{"compound": "missing In atom near the interface of an Al₂O₃ film on In₀.₅Ga₀.₅As(110)", "system": "distance 2.6 Å into In₀.₅Ga₀.₅As from interface 2, (110) lower face of In₀.₅Ga₀.₅As meeting Al₂O₃, site coordinated by 4 As", "method": "TASK", "remark": "one site in one model; includes a wider rearrangement of the stack; the defect moves or rebonds away from this site; not converged with the cell's size; a charge may be bound only by the small cell; an unsure charge correction; the same calculation in HSE06 missed its lab check", "thermodynamic charge transition level ε(-1/-3) referenced to the In₀.₅Ga₀.₅As valence band maximum [eV]": 0.82}